First-principles data

crystal	case	functional	remark	quadrupole interaction constant C_Q of the ⁷¹Ga nucleus [MHz]	asymmetry ηQ of the quadrupole coupling tensor
a-InGaZnO4	Ga atom (neighbours O at 1.82, 1.83 and 1.85 Å; H at 1.63 Å; nearest metal Zn at 2.70 Å; 1.63 Å from the defect) at an O vacancy holding two H (charge +2; as one H on metal and a hydroxyl; the missing O was bonded to 1 In, 1 Ga and 1 Zn; nearest metals Zn at 1.9 Å, Ga at 2.0 Å, In at 2.5 Å, Ga at 2.7 Å and Ga at 3.1 Å)	DFT-r2SCAN	such values missed their lab check; a learned potential made the glass	-13.0	0.35